Computed values

Compound  Theory  Remark  Energy barrier for migration along [1-210] of the pair formed by Y on a Ru site and a Ru vacancy [eV]  Energy barrier for migration along [10-1-1] of the pair formed by Y on a Ru site and a Ru vacancy [eV]
yttrium diffusion along the (10-12)[1-210] symmetric tilt grain boundary in hexagonal close-packed ruthenium  RPBE  the same calculation in r2SCAN missed its lab check  2.40  3.64